With r2SCAN, we obtain for near-interface Si dangling bond (back bonds: 2 Si, 1 O) in HfO2 on Si(001) (0.4 Å into the Si from interface 1, the upper (001) face of Si against HfO2, total charge 0, reaction: Si• + H2O → Si-OH + H) (remark: one path at one site in one model; the released atom ends up bonded, not free; HSE06 and r2SCAN have different tops; not checked against measurements) an energy of the transition state relative to the neutral dangling bond alone and H2O in the gas of 0.93 eV.
With r²SCAN+rVV10, we obtain for a Ga dangling bond (backed by three As) near the interface of HfO2 on GaAs(110) (1.0 Å into the GaAs from interface 2, the lower (110) face of GaAs against HfO2, total charge 0, reaction: Ga• + H2O → Ga-OH + H) (remark: one path at one site in one model; the released atom ends up bonded, not free; not checked against measurements) an energy of the transition state relative to the neutral dangling bond alone and H2O in the gas of 0.11 eV and an energy of the final state relative to the neutral dangling bond alone and H2O in the gas of -0.73 eV.